| Crystal | Theory | Remark | log10 of the reverse rate coefficient in s⁻¹ per surface site at 300 °C, for unit coverages of the reacting species |
|---|---|---|---|
| reaction Ir(C2H4)2(Cp)* + O* → Ir(cyclo[CCHCHCHCH])(C2H4)2* + OH* on Ir(100) | harmonic transition-state theory on rev-vdW-DF2 | this method missed its lab check on barriers; an adsorbate's ring lies on the surface, and has nearly left its metal; DFT didn't follow the whole path | -18.2 |